DFT results

Compound & Space group & Case & Theory & Remark & Conduction-band effective mass [m_0] & lab value \\
\hline
HfSnS4 & P-3m1 & +1.6% uniaxial strain along [11-20], other dimensions held & r2SCAN+D3(BJ) & - & 0.48 & - \\
Sn3SiO8 & R-3 & +1.6% biaxial strain in the (0001) plane & mBJ & - & 0.24 & - \\
Ga4PAs3 & R3m & under uniaxial strain of -1.5% in the [0001] direction & PW91 & - & 0.04 & GaP0.25As0.75 (alloy, F-43m): electron mass 0.15 m_e (5.7e+18 carriers per cm³, 300 K, n-type, reflectivity and Faraday rotation) \\
WMoO6 & P21 & - & r2SCAN & doubtful & 0.51 & - \\
h-BN & P63/mmc & +0.75% shear strain between [11-20] and [1-100] & rev-vdW-DF2 & - & 0.52 & - \\
CdMg2ZnO4 & Pm & shear strain of +1.12% between the [010] and [001] directions & PBEsol & - & 0.24 & - \\
Ba2CaWS6 & I4/m & +1% (100) biaxial strain & PBEsol & doubtful: the gap is so narrow that the bands may be inverted & 0.40 & - \\
In2YAlN4 & Cm & - & PBE & - & 0.14 & - \\
GaAl3O6 & R3 & +5.4% shear strain between [11-20] and [0001] & PBE & - & 0.38 & - \\
KMgNiO6I & P312 & under biaxial strain of +3.6% in the (0001) plane, other dimensions fixed & r2SCAN & - & 0.67 & - \\
In2B3N5 & Fmm2 & at 1.5 GPa & SCAN & - & 0.49 & - \\
LaAlO3 & I4/mcm & +4.5% shear strain between [110] and [001] & PBEsol & - & 0.67 & - \\